First-principles data

With HSE06, we obtain for TlNa₂CsI₄ in #10 a calculated band gap of 3.80 eV.
Calculations on UNiBiO₆ in #147 with HSE06 yield a calculated band gap of 1.38 eV.
Calculations on Ca2GeAs2 in P21/c with r²SCAN yield a mean Ca Bader volume of 14.6 Å3, a mean Ge Bader volume of 21.5 Å3 and a mean As Bader volume of 35.7 Å3.
With r²SCAN, we obtain for Cu₅O₁₂As₂ in #2 an effective hole mass along a direction 2 degrees from the crystallographic b axis of 3.1 m₀, a hole effective mass at 11° from [101̄] of 20 m₀ and a hole effective mass at 22° from [111] of 39 m₀.